Calculated properties

| Crystal | System | Functional | Remark | Log10 of the uptake rate on Ru(0001) over that on SiOCH (150 °C) | Log10 of the uptake rate on Ru(0001) over that on SiOCH (250 °C) | Log10 of the uptake rate on Ru(0001) over that on SiOCH (350 °C) |
|---|---|---|---|---|---|---|
| bare Ru(0001) versus methylated amorphous SiO2 (a model of SiOCH), with 2.8 Si-CH3 and 1.4 OH per nm² | initial uptake of RuO4 after the inhibitor aniline (100 Pa; a full layer wherever it stays), precursor at 10 Pa | transition-state theory on r2SCAN+rVV10 (no better than guessing on published processes) | this method missed its lab check on sticking probabilities; first steps on ideal surfaces, not a film's selectivity; one patch of a glass that a learned potential made; the slab may have a lower form; this approach missed its lab check on selectivity; uptake on Ru(0001) may be too high; uptake on SiOCH is rough | 13.2 | 11.5 | 10.2 |